Calculated properties

HSE predicts that strontium substituting for zirconium in monoclinic ZrO₂ [P2₁/c] (charge -1, spin 1/2, about C1 symmetry, nucleus: Zr with 7 O at 1.98 to 2.34 Å, 2.11 Å from the atom with the most spin) (remark: this charge is never the stable one; the isotropic part is numerically unsure by about 3 MHz; the isotropic part lacks core polarization) has a principal ⁹¹Zr hyperfine value (smallest in size) of 11.8 MHz, a principal ⁹¹Zr hyperfine value (middle in size) of 14.1 MHz and a principal ⁹¹Zr hyperfine value (largest in size) of 15.7 MHz.